r²SCAN ΔSCF on HSE06 geometries predicts that an In atom (bonded to 4 O at 2.02 to 2.10 Å; 3.0 Å from the defect's centre; 5.4 Å into the amorphous InGa3Zn2O8 from the interface) at an O vacancy with added 2 H (charge +2; 5.9 Å into the amorphous InGa3Zn2O8 from the interface) in a stack of non-crystalline HfO₂ layer over a non-crystalline InGa₃Zn₂O₈ underlayer (remark: atoms' shifts narrowly missed their lab check; one small model of the interface; includes a wider rearrangement of the stack; atoms move off their sites; the passivant doesn't stay bonded at the defect) has a core-level In 3d binding-energy shift (relative to the same atom without the defect) of 0.28 eV.
r²SCAN on r²SCAN+rVV10 geometries predicts that reacted aniline (bonded to the surface, from which H2S came loose) on zinc-blende ZnS(110) with one H₂S per top-layer Zn, one third dissociated to SH + H (adsorbed at a surface density of 0.82 × 10¹⁴ per cm²) (remark: the surface is metastable, as it has a lower form; other products may be lower) has a shift of the vacuum level by the adsorbate (relative to the adsorbate-free surface) of -0.26 eV.
r²SCAN molecular dynamics predicts that the recoil ejection of HfCl from the surface of reconstructed bare monoclinic HfO₂(001) with O then replaced by 2 Cl at 2.8 per nm² (outward-normal kick to the whole HfCl group incl. shared ligands, 5 Hf-O, 1 Hf-Cl and 1 Cl-Hf bonds to the surface, Hf 3.62 Å below the highest atom, 1.06 nm² cell, 0 K, one trajectory, 25.31 eV recoil, departing fragment = kicked atoms plus ligands that stayed on them, minus any that broke away) has a magnetic moment within the departing fragment's atomic spheres (at 97.28 fs) of 0.00 μB, a magnetic moment within the departing fragment's atomic spheres (at 116.19 fs) of 0.00 μB, a magnetic moment within the departing fragment's atomic spheres (at 136.16 fs) of 0.00 μB, a magnetic moment within the departing fragment's atomic spheres (at 160.57 fs) of 0.00 μB, a magnetic moment within the departing fragment's atomic spheres (at 185.43 fs) of 0.00 μB and a magnetic moment within the departing fragment's atomic spheres (at 217.41 fs) of 0.01 μB.
GGA-PBEsol gives interstitial C at the coincidence interface of Si-terminated CoSi2(111) with Ta-terminated WC-type TaN(0001) (one solute atom per 0.86 nm², matched at 7:12 surface cells, rotated by 10.9°, TaN strained by -2.2% and -2.2%) (remark: the same calculation in r2SCAN missed its lab check; an idealized interface, with no sites tried inside the TaN; it's nearly two separate defects in one place; the conductor would break within itself first) a Rice-Wang change in the work of separation per solute atom (negative if embrittling) (solute on the CoSi2 fracture surface) of 0.70 eV.
HSE06-D3(BJ)//r²SCAN+rVV10 gives the reaction Sn-O-H* + SiMe3(NMe2) → Sn-O-SiMe3* + HNMe2 (next cycle's ligand exchange; following O-H* + SnCl4 → O-SnCl3* + HCl and then O-SnCl3* + H2O → O-SnCl2(OH)* + HCl and then O-SnCl2(OH)* + H2O → O-SnCl(OH)2* + HCl and then O-SnCl(OH)2* + H2O → O-Sn(OH)3* + HCl; the grafted Sn is bonded to one O and one OH of the surface) on (101) face of α-cristobalite (SiO₂) bearing 4.9 single silanols (≡Si–OH) per square nanometre (1.63 nm² supercell) (remark: r2SCAN+rVV10 missed its lab check on barriers; a barrierless path may exist; a higher saddle may lie on the way; the reference surface relaxed to a lower form; the saddle covers only a later part of the step; the saddle covers only part of the step; the starting fragment isn't quite the equation's) a reverse barrier (from the adsorbed products) of 0.82 eV.
r²SCAN on HSE06 geometries gives a B–vacancy defect pair (BAl–VAl) in aluminum nitride (charge -1, spin 1, about C1 symmetry, nucleus: Al with 4 N at 1.87 to 1.93 Å, 3.02 Å from the atom with the most spin) a quadrupole coupling eQVzz/h of ²⁷Al of 5.26 MHz and a net spin on the atom (in its Voronoi cell) of -0.002 electrons.
r²SCAN ΔSCF predicts that substitutional Cu on the Hf site (CuHf) in hafnium silicate (I4₁/amd, #141) (charge -3, atom: O with 1 Si at 1.60 Å, 1 Hf at 2.11 Å and 1 Cu at 2.18 Å, 2.2 Å from the defect) (remark: such values missed their lab check) has a core-level O 1s binding-energy shift (relative to the perfect crystal) of -1.80 eV, an initial-state part of the O 1s shift (relative to the perfect crystal) of -1.72 eV and a final-state (screening) part of the O 1s shift (relative to the perfect crystal) of -0.08 eV.
ωB97M-V/SMD//B3LYP-D4 predicts that the second intermediate in the aqueous cleavage of the Si-O bond of Si(C(CH3)3)(OH)2-OSiH3 (a cluster model of a low-k film or a silane's monolayer) by HF with H3O⁺ (3 further explicit waters, etchant at 1 mol/L, its parts already together, associative path; at this point: adduct) has a Si-O Wiberg bond order (bond to the leaving group) of 0.33, an intrinsic atomic orbital charge on the central Si of 1.81 e, an intrinsic atomic orbital charge on the leaving O of -0.83 e and a Si-F Wiberg bond order (new bond) of 0.54.
rev-vdW-DF2 predicts that the reaction Ru(Me-amd)2(CO)2* → Ru(Me-amd)(CO)2* + Me-amd* on Ru(0001) precovered with 1.3 Me-amd per nm² (1.59 nm² cell, Me-amd: N,N'-dimethylacetamidinate) (remark: this method missed its lab check on clean surfaces' barriers; the search may have missed a lower arrangement of the layer; the clean surface was searched harder than the layer; it binds differently on the clean surface) has an energy of the transition state less that on the clean surface, both relative to the gas of 0.55 eV.
HSE predicts that interstitial H near the interface of SiO2 on relaxed Si0.25Ge0.75(001) (0.6 Å into the Si0.25Ge0.75 from interface 2, bonded to 2 Si at charge +1, bonded to 1 Si at charge -1, Fermi level at the VBM of Si0.25Ge0.75, against H2 molecules) (remark: one site in one model; its rebonding leaves an atom further out short of a bond; not checked against measurements) has a formation energy (charge 0) of 1.45 eV and a formation energy (charge -1) of 1.41 eV.
LAK on r²SCAN geometries gives an O atom (bonded to 3 Ga; 2.87 Å from the defect) at an O vacancy (charge 0; the missing O was bonded to 3 Ga; nearest metals Ga at 1.5 Å, Ga at 1.6 Å, Ga at 2.2 Å, Ga at 3.1 Å and Zn at 3.5 Å) in amorphous gallium-zinc oxide (5:1 Ga:Zn) (remark: such values missed their lab check; a learned potential made the glass) a quadrupole coupling C_Q of ¹⁷O of 4.99 MHz.
GGA-PBEsol predicts that cobalt (P6₃/mmc, #194) ([0001] tensile deformation with full transverse and shear relaxation) (remark: past the first instability in PBEsol) has a true tensile stress (at 12.5% tensile strain) of 33.6 GPa, a true tensile stress (at 15% tensile strain) of 36.7 GPa, a true tensile stress (at 17.5% tensile strain) of 38.8 GPa, a true tensile stress (at 20% tensile strain) of 40.1 GPa, a true tensile stress (at 22.5% tensile strain) of 40.6 GPa and a true tensile stress (at 25% tensile strain) of 40.8 GPa.